Simulation summary

r2SCAN with spin-orbit coupling gives Ga4TeSe3 (P63mc) an overall proportion of CBM spin polarization along one axis from r2SCAN of 50 % and a valence-band-edge valley splitting calculated with r²SCAN of 0.000 meV. r2SCAN with spin-orbit coupling gives BiTeI (P3m1, trigonal) an overall proportion of CBM spin polarization along one axis from r2SCAN of 50 % and a valence-band-edge valley splitting calculated with r²SCAN of 0.000 meV.